First-principles data

At the r²SCAN with HSE06 band edges level, substitutional La on the Ca site (LaCa) in perovskite calcium stannate (under the most favorable growth conditions for the defect) (remark: further charges may be stable) shows a formation energy with Fermi level at valence band top (charge +1) of -3.10 eV and a formation energy with Fermi level at valence band top (charge 0) of 1.07 eV.